Calculated properties

InY3As2Br6 (Fmmm, no. 69) was studied in GGA-PBEsol, where its density ρ equals 4.670 g/cm³, its ⟨dNN⟩ equals 2.720 angstrom, its lattice parameter a equals 11.08 angstrom, its lattice parameter b equals 11.10 angstrom, its c-axis lattice parameter equals 11.69 angstrom and its average nearest-neighbor distance around Y (CN = 6) equals 2.816 angstrom.